First-principles data

With PBEsol, we obtain for rhombohedral ZnRu<sub>4</sub>Ti<sub>3</sub> [R-3m] a DOS within ~0.2 eV of E<sub>F</sub> of 0.615 states/eV per atom. Calculations on hexagonal AlPdTi [P6<sub>3</sub>/mmc] with optB88-vdW yield a DOS within ~0.2 eV of E<sub>F</sub> of 0.728 states/eV per atom. With r2SCAN, we obtain for cubic PbSnCr<sub>6</sub> [Pm-3] (in the Mo<sub>6</sub>SnPb lattice) (remark: doubtful: a control may not isolate what it is meant to, or may not be quite as described) a DOS within ~0.2 eV of E<sub>F</sub> of 0.790 states/eV per atom. With LDA, we obtain for monoclinic NiPtCoFe [P2/m] a DOS within ~0.2 eV of E<sub>F</sub> of 0.983 states/eV per atom, a Fermi-surface average of v<sub>F</sub> of 3.082 10⁵ m/s, a spin polarization near E<sub>F</sub> of -49.04 % and a largest atomic spin magnetic moment of 2.773 μB. With HSE06, we obtain for Sr4Au3Sb [I4/mmm] (-2% biaxial strain in the (001) plane) a DOS within ~0.2 eV of E<sub>F</sub> of 0.461 states/eV per atom, a strain energy of 6.267 meV/atom and a ⟨σ<sub>∥</sub>⟩ (tension positive) of -1.723 GPa. Calculations on monoclinic ordered Si<sub>2</sub>Se<sub>2.5</sub>S<sub>0.5</sub> [C2/m] with LDA yield a DOS within ~0.2 eV of E<sub>F</sub> of 0.259 states/eV per atom. With r2SCAN, we obtain for orthorhombic ordered Ta<sub>0.75</sub>Nb<sub>0.25</sub>N [Imm2] (ε<sub>biax</sub> = +1% in the (010) plane) a DOS within ~0.2 eV of E<sub>F</sub> of 0.034 states/eV per atom, a strain energy of 5.397 meV/atom and a ⟨σ<sub>∥</sub>⟩ (tension positive) of 7.889 GPa. Calculations on tetragonal AlCu<sub>3</sub>Ru [I4mm] with WC yield a DOS within ~0.2 eV of E<sub>F</sub> of 0.716 states/eV per atom.